Calculated properties

r2SCAN ΔSCF on HSE06 geometries predicts that a Si atom (bonded to 1 O at 1.68 Å and 2 Si at 2.40 Å; 2.5 Å from the defect's centre; 1.3 Å into the Si from the interface) at a regular Si-Si bond with added H (charge -1; 1.2 Å into the Si from the interface) in a stack of N-incorporated SiO<sub>2</sub> on Si(001) (remark: atoms' shifts narrowly missed their lab check; one small model of the interface; atoms move off their sites; the frozen core made Si's shifts 12% too large in test molecules) has a core-level Si 2p binding-energy shift (relative to the same atom without the defect) of -1.10 eV. r2SCAN gives a Si dangling bond (backed by three C) with added F near the interface of nitrided SiO2 on the polar faces of 4H-SiC (0.7 Å into the 4H-SiC from interface 1, the Si face, (0001), of 4H-SiC against nitrided SiO2) (remark: one site in one model; shallow levels aren't counted; a lower structure may be missing) a stable charge across the gap of 4H-SiC of 0.00 e.